DFT results

We ran DFT-PBEsol on a neutral vacant vanadium site (Va_V) in hexagonal NbVC2 (No. 187) (cell size N_atoms = 36) and found that its near-Fermi-level density of states (DOS, window half-width ≈ 0.4 eV) is 0.636 states/eV per atom.